Calculated properties

- TiVMoN3 in P-62c: r2SCAN shear modulus 263 GPa, Young's modulus 628 GPa
- Fe2Cr3O12 in P2_1/c: r2SCAN+U+rVV10 shear modulus 30 GPa, Young's modulus 69 GPa
- La3Mg3Ni2Zn in P-62m: PBEsol shear modulus 24 GPa, Young's modulus 63 GPa
- Ca6IrGa2 in P-62m: r2SCAN shear modulus 19 GPa, Young's modulus 48 GPa
- BaZnOTe in Cmcm: r2SCAN shear modulus 29 GPa, Young's modulus 72 GPa
- Sr3Ga2V3O12 in Ia-3d: r2SCAN shear modulus 62 GPa, Young's modulus 161 GPa
- AgIrO3 in Pmma: r2SCAN shear modulus 41 GPa, Young's modulus 113 GPa
- Pr2Ni15 in R-3m: r2SCAN shear modulus 60 GPa, Young's modulus 159 GPa
- VRh4Cd4Zn in Cmmm: r2SCAN shear modulus 40 GPa, Young's modulus 109 GPa
- NaTaW2N4 in R-3m: r2SCAN+rVV10 shear modulus 151 GPa, Young's modulus 379 GPa
- CsCl-type TiRe: PBEsol shear modulus 88 GPa, Young's modulus 236 GPa
- Sc2Zr2GeS8 in C2/m: r2SCAN shear modulus 34 GPa, Young's modulus 82 GPa